Calculated properties

| Formula | Symmetry | Method | Formation energy [eV/atom] |
|---|---|---|---|
| MgAu$_{2}$Al intermetallic | Fm$\bar{3}$m | HSE06 | -0.49 |
| Ba3O | Cmme | r2SCAN | -1.34 |